Computed values

- (111) face of TiN with a complete NH adlayer in the bulk-continuation nitrogen sites, reaction N-H* + MoO2Cl2 → N-MoOCl2(OH)*, slab cell with a surface area of 0.93 nm²: r2SCAN+rVV10 (remark: this method missed its lab check on barriers; crowded by its periodic images; the adsorbed molecule is an ion) reaction barrier from the adsorbed state 0.67 eV